With r²SCAN+rVV10, we obtain for Ga on Mo's site in 2H-MoS2 (space group P63/mmc) a minimum Ga–S interatomic distance in charge state 0 of 2.45 Å, an off-centre displacement of the Ga atom at charge 0 of 0.04 Å, a minimum Ga–S interatomic distance in charge state -2 of 2.41 Å, an off-centre displacement of the Ga atom at charge -2 of 0.03 Å, a minimum Ga–S interatomic distance in charge state -3 of 2.41 Å and an off-centre displacement of the Ga atom at charge -3 of 0.03 Å.

With hybrid DFT (HSE06), we obtain for W-site Ga in free-standing 2H-WS<sub>2</sub> single layer (remark: such sites, shapes and spins missed their lab check) a d<sub>NN</sub>(Ga–S), q = +1 of 2.42 Å, a Bader charge of the Ga atom in charge state +1 of 1.35 e, a d<sub>NN</sub>(Ga–S), q = 0 of 2.44 Å, a Bader charge of the Ga atom in charge state 0 of 1.37 e, a d<sub>NN</sub>(Ga–S), q = -1 of 2.41 Å and a Bader charge of the Ga atom in charge state -1 of 1.39 e.